Simulation summary

Ni7Ta in C2/m, FM by SCAN+rVV10 → net magnetic moment 0.3 μB per atom
FeCu7 in I4/mmm, on the lattice of FePd7 by PBEsol → net magnetic moment 0.4 μB per atom
GeLaMn2Si in I4mm, +1% (001) biaxial strain by PBEsol → net magnetic moment 0.7 μB per atom
Fe2MnNi2Pt in P4mm, +2% (001) biaxial strain by PBEsol+SOC (remark: doubtful) → net magnetic moment 0.0 μB per atom
BaCoO2 in P4/nmm by HSE06 (remark: not the ground state) → net magnetic moment 0.8 μB per atom
As2CsO7V in C2, +1.5% (010) biaxial strain by r²SCAN → net magnetic moment 0.2 μB per atom
Bi2FeY6 in P-62m by LDA → net magnetic moment 0.0 μB per atom
LaO6V2 in C2/m, -1.5% (010) biaxial strain by HSE06 → net magnetic moment 0.1 μB per atom
Co2Nb in P6_3/mmc, -0.8% (0001) biaxial strain by r²SCAN (remark: doubtful) → net magnetic moment 0.9 μB per atom
C4H14Br2CoN2O6 in P2_1/c, fixed C4H14Cl2CoN2O6 cell by r²SCAN → net magnetic moment 0.1 μB per atom
RuNi2Ga in P4/mmm by HSE06 (remark: doubtful) → net magnetic moment 0.7 μB per atom
Co7Pt in Fm-3m, +3% (001) biaxial strain by PBEsol → net magnetic moment 1.5 μB per atom
CrBr2 (chromium(II) bromide) in Cmc2_1 by B1WC (remark: not the ground state) → net magnetic moment 1.3 μB per atom
FeNi3 in I4/mmm by LDA → net magnetic moment 1.1 μB per atom [experiment: FeNi3 (Cu3Au type, Pm-3m): saturation moment per atom 1.2 μB (ordered, approximate)]
Al2V in I4/mmm by HSE06 (remark: not the ground state) → net magnetic moment 0.3 μB per atom
CCr2N3Zr2 in Imm2, FM by PBEsol → net magnetic moment 0.1 μB per atom
CrPt9Ti2 in P4/mmm, -3% (110) biaxial strain by PBEsol → net magnetic moment 0.3 μB per atom
Co2Ge (dicobalt germanide) in Pnma by SOGGA → net magnetic moment 0.3 μB per atom
MnC18N5H16O4 in P-1, under uniaxial strain of +4.5% in the [001] direction by r²SCAN+rVV10 → net magnetic moment 0.1 μB per atom
Cd5GaMn2 in Pbam by PBEsol → net magnetic moment 0.8 μB per atom
CCoEr in P4_2/mmc, under uniaxial strain of +0.8% in the [100] direction by HSE06 → net magnetic moment 1.6 μB per atom
GdO12Sc4Y3 in Pm by PBEsol → net magnetic moment 0.3 μB per atom
Mg3HfTi2Ag6 in Cmmm, -1% uniaxial strain along [100] by HISS → net magnetic moment 0.3 μB per atom
Co4Ni in Immm by PBEsol → net magnetic moment 1.4 μB per atom